Calculated properties

crystal & space group & system & observed & theory & remark & result \\
\hline
GeSi5N8 & Pm, no. 6 & neutral silicon-site vacancy (site 2 of 5), calculated in a cell of 28 atoms & - & PBE+D3(BJ) & - & theoretical max. energy gap near EF 3.322 eV; theoretical E_gap (HOMO-LUMO) 0.000 eV \\
ZrTi3Mo4Si8 & C2, no. 5 & neutral zirconium-on-titanium antisite defect (site 1 of 2), supercell size: 32 atoms, reference: pure elements & - & r²SCAN & - & energy of formation 0.09 eV \\
Rb2KScH6 & Fm-3m & (110) surface, 6.5 Å film & - & PBEsol & - & E_vac − E_VBM 4.40 eV \\
MgZn2O3 & Imm2, no. 44 & (010) surface plane, thickness t = 4.9 Å & - & HSE06 & - & CBM depth below vacuum 3.39 eV \\
NaLiTaNbO6 & R3, no. 146 & cobalt replacing lithium, 1/4 substitution & - & PBE & - & lattice constant a 5.383 Å; cell length c 13.97 Å; average of the 6 shortest interatomic distances from the doping site 2.214 Å; lattice volume change on a per-atom basis -0.034 % \\
B31 nickel monosilicide & - & (001) surface plane, thickness t = 11.0 Å & - & PBE & doubtful: it includes the strain energy of another functional's geometry & surface energy per unit area 2.02 J/m2 \\
Zn3SSe2 & P3m1, no. 156 & arsenic replacing selenium (site 1 of 2), 1/8 substitution & - & MACE-MPA-0 (machine-learned potential) & - & substitution energy E_sub 1.52 eV \\
tellurium & Cmmm, no. 65 & (100) surface plane, thickness t = 9.0 Å & Te (A8, P3121): work function = 4.73 eV (thermionic) & PBEsol & doubtful & work function Φ 4.73 eV \\
α-quartz SiO2 & P3221 & (0001) surface, 5.5 Å film & bulk SiO2 (quartz, P3121): band gap = 9.0 eV (approximate) & HSE06 & - & theoretical bandgap 5.24 eV \\
MoV3O8 & Cm, no. 8 & - & - & PBE & - & volume 12.0 Å³ per atom \\
CoCuSi2 & Pmc21, no. 26 & aluminum replacing cobalt, 1/8 substitution & - & SevenNet-0 (machine-learned potential) & doubtful: it relaxed to a cell whose proportions differ from the given one's by over 8% & substitution energy E_sub 1.45 eV \\
AgAl & I41/amd & (001) surface, 12.5 Å film & - & PBE & - & surface energy per unit area 0.96 J/m2 \\